Calculated properties

Q: What does MACE-MPA-0 (machine-learned potential) give for BaSr3Ir2O9 (barium strontium iridium oxide) (space group P-3m1)?
A: The K0 is 80 GPa.

Q: What does hybrid DFT (HSE06) give for La6Mn2InGaS14 (space group P3) (remark: not the ground state)?
A: The K0 is 53 GPa.

Task: estimate the MACE-MPA-0 (machine-learned potential) result for the Y-Fe-Al compound Y2Fe3Al (space group P63/mmc).
Answer: K0 86 GPa

Task: estimate the DFT-PBEsol result for FeCoPd2AsP (space group I212121).
Answer: K0 195 GPa

Task: estimate the DFT-PBEsol result for LaScV2O8 (lanthanum scandium vanadium oxide) (space group I-4m2).
Answer: K0 127 GPa

Q: What does DFT-PBEsol give for Hf3ZrTi4As4 (hafnium zirconium titanium arsenide) (space group Amm2)?
A: The K0 is 153 GPa.

Q: What does PET-MAD-S 1.6 (machine-learned potential) give for Mg3BePo4 (space group P-43m)?
A: The K0 is 34 GPa.

Q: What does DFT-PBEsol give for LaYSc2O6 (space group Pmn21)?
A: The K0 is 171 GPa.